Calculated properties

At the DFT-r2SCAN level, Ba2PtZn6Al (R-3m, #166) shows an elastic constant (C11) of 92.1 GPa, an elastic constant (C12) of 55.7 GPa, an elastic constant (C13) of 42.4 GPa, an elastic constant (C33) of 74.9 GPa, an elastic constant (C44) of 31.8 GPa and an elastic constant (C14) of -15.9 GPa.